Computed values

When the (11-20) surface of Cd3IrO6 in R-3 is calculated with DFT-r2SCAN (remark: may be polar), the surface energy is 0.9 J m-2.